Simulation summary

Q: What does r²SCAN give for orthorhombic MnPd2Au5 (Pbam, No. 55)?
A: The EFG Vzz (Mn) is 1.32 ×10²¹ V/m², the Mn quadrupolar asymmetry parameter ηQ is 0.24, the magnitude of CQ(Mn) is 10.5 MHz, the highest nuclear quadrupole resonance frequency of manganese is 3.13 MHz, the EFG Vzz (Pd) is -2.36 ×10²¹ V/m² and the Pd quadrupolar asymmetry parameter ηQ is 0.02.

Task: estimate the r²SCAN result for rhombohedral SiB6 (R-3m, No. 166).
Answer: mean Bader effective charge QB of Si 1.79 e and mean Bader effective charge QB of B -0.30 e

Q: What does r²SCAN give for La4Ir2Pt (I-42d)?
A: The mean La Bader volume is 22.5 Å^3, the mean Ir Bader volume is 31.8 Å^3 and the mean Pt Bader volume is 31.6 Å^3.

Task: estimate the r²SCAN+rVV10 shifted to the HSE06 gap result for Rb2TaSCl5 (I4mm).
Answer: index of refraction at 589 nm for light polarized perpendicular to the c-axis 1.92 and index of refraction along c at a wavelength of 589 nm 2.13

Task: estimate the r²SCAN result for monoclinic KTh2(PO4)3 (C2/c, No. 15).
Answer: electron DOS mass mde 20 m0, effective density of states in the conduction band at 300 K 2.3e+21 cm⁻³, splitting between the lowest and second-lowest conduction bands 0.00 eV, hole eff. mass 4.2 m0, effective hole mass for density of states calculations 5.6 m0 and effective density of states in the valence band at 300 K 3.4e+20 cm⁻³

Task: estimate the r²SCAN+rVV10 result for monoclinic Ba2Sr3LaTe6 (C2/m, No. 12).
Answer: EFG Vzz (Ba) -0.83 ×10²¹ V/m², Ba quadrupolar asymmetry parameter ηQ 0.41, magnitude of CQ(Ba) 4.75 MHz, highest nuclear quadrupole resonance frequency of barium 2.44 MHz, EFG Vzz (La) -0.86 ×10²¹ V/m² and La quadrupolar asymmetry parameter ηQ 0.30

Q: What does HSE give for orthorhombic Sc4NCl6 (Pbam, No. 55)?
A: The calculated bandgap energy is 0.00 eV.

Task: estimate the r²SCAN+rVV10 result for trigonal YbCd(OH)2Br2 (P3m1, No. 156).
Answer: formation energy from the elements -1.66 eV per atom

Q: What does r²SCAN give for monoclinic W2Fe3Ir4 (C2/m, No. 12)?
A: The ρλ figure of merit along the worst transport axis is 17.3 ×10⁻¹⁶ Ω m² and the current spin polarization is 1 %.

Task: estimate the r²SCAN+U+rVV10 result for monoclinic GaTiSnCl6 (C2, No. 5).
Answer: mean Ga Bader volume 25.1 Å^3, mean Ti Bader volume 9.7 Å^3, mean Sn Bader volume 23.6 Å^3 and mean Cl Bader volume 30.7 Å^3

Q: What does r²SCAN give for tetragonal Ba2Ca2Zn (I4/mmm, No. 139)?
A: The reflectivity for light of wavelength 450 nm is 49 %, the reflectivity for light of wavelength 550 nm is 58 %, the reflectivity for light of wavelength 633 nm is 66 % and the reflectivity for light of wavelength 650 nm is 66 %.

Q: What does r²SCAN give for trigonal Eu2H3Cl (P-3m1, No. 164)?
A: The fully spin-polarised energy range at the top of the valence band is 2.14 eV and the energy of the other spin channel's band edge above the conduction band minimum is 0.36 eV.

Task: estimate the r²SCAN+rVV10 shifted to the HSE06 gap result for C7H8Br2Pd (Pnma).
Answer: direct absorption edge (α = 1 μm⁻¹) 3.23 eV, calculated absorption onset relative to the band gap 0.11 eV, direct absorption edge (α = 10 μm⁻¹) 3.49 eV, α_dir(589 nm) 0.00 per μm and ideal solar cell efficiency for a 0.5 μm thick absorber with direct absorption only 2.6 %

Task: estimate the r²SCAN result for orthorhombic SrNi5B2 (Immm, No. 71).
Answer: electron occupation of the 3d subshell per nickel atom 8.9, centre of gravity of the occupied Ni 3d states with respect to the Fermi energy -2.08 eV, electron occupation of the 2p subshell per boron atom 2.8 and centre of gravity of the occupied B 2p states with respect to the Fermi energy -4.12 eV

Task: estimate the r²SCAN+SOC result for triclinic CsAuBr6 (P-1, No. 2).
Answer: spin splitting of the valence band 0.00 meV, VB spin-splitting coefficient α 0.00 eV Å, SOC-induced conduction-band spin splitting 0.00 meV and spin-splitting coefficient α for conduction electrons 0.00 eV Å

Task: estimate the r²SCAN result for tetragonal Ti2AuAl (P4/mmm, No. 123).
Answer: reflectivity for light of wavelength 450 nm 44 %, reflectivity for light of wavelength 550 nm 45 %, reflectivity for light of wavelength 633 nm 51 % and reflectivity for light of wavelength 650 nm 52 %